- orthorhombic NbSiC₂ (#26): HSE (remark: doubtful: it includes the strain energy of another functional's geometry) ΔHf 0.05 eV atom⁻¹
- GeSn4S7Se3 (P3m1): rev-vdW-DF2 ΔHf -0.40 eV atom⁻¹
- trigonal Nb₂Cr₄Mo₃ intermetallic (#164): r²SCAN V/N 14.3 Å³ per atom
- orthorhombic Ru₃Cu₄Co intermetallic (#38), on the lattice of Ru3Rh4Co: r²SCAN calculated VBM–CBM gap 0.00 eV
- rhombohedral InBi₂Se₄ (indium bismuth selenide) (#166): rVV10 (remark: without LO-TO splitting) highest Γ-point phonon frequency 159 cm-1
- monoclinic MgBeCd₄S₆ (magnesium beryllium cadmium sulfide) (#8): HSE electron band mass 0.22 m_0
- W2Re2S7Te (Pm): r2SCAN+D3(BJ) bulk modulus B0 49 GPa
- α-magnesium sesquicarbide, at 12 GPa: PBEsol+D3(BJ) calculated VBM–CBM gap 1.43 eV